{"formula": "Ge diffusion along the Σ5 (210)[001] symmetric tilt grain boundary in fcc Rh", "xc": "DFT-PBEsol", "remark": "the same calculation in r2SCAN missed its lab check; may depend on the cell's width", "activation energy for migration of the Ge interstitial or interstitialcy along [12̄0] [eV]": 1.91}